According to r2SCAN, Mg6Ni (P-1, #2) has a volumetric mass density of 2.49 g/cm³, a decomposition energy ΔE_d (compound minus competing phases) of 31 meV/atom, a cohesive energy of 2.15 eV atom⁻¹ and a total density of states (TDOS) at E_F of 0.30 per eV per atom.
According to r2SCAN, double perovskite Ba2ScNbO6 (Fm-3m) has a volumetric mass density of 6.04 g/cm³, a decomposition energy ΔE_d (compound minus competing phases) of -88 meV/atom and a cohesive energy of 6.58 eV atom⁻¹.
At the r2SCAN+rVV10 level, YbB12 (Fm-3m) shows a volumetric mass density of 4.85 g/cm³, a decomposition energy ΔE_d (compound minus competing phases) of 23 meV/atom, a cohesive energy of 6.23 eV atom⁻¹ and a total density of states (TDOS) at E_F of 0.26 per eV per atom. Measurements on it find a density of 4.824 g/cm³ (UB12 type).
At the r2SCAN+rVV10 level, AgCdInSe3 (C2221, #20) shows a volumetric mass density of 5.68 g/cm³, a decomposition energy ΔE_d (compound minus competing phases) of 2 meV/atom and a cohesive energy of 3.10 eV atom⁻¹.